DFT results

Compound, Space group, Theory, Strongest Raman line [cm-1], Strongest Raman line percent of area, Strongest Raman line efficiency [×10⁻⁹ per cm per sr], Total Raman efficiency [×10⁻⁹ per cm per sr], Mean electronic permittivity
CaB2O2(OH)4, C2/c, r²SCAN, 3374, 27, 52, 200, 2.62
beta-plumbous oxide, Pbcm, r²SCAN+rVV10 and r²SCAN, 147, 59, 2200, 3700, 6.21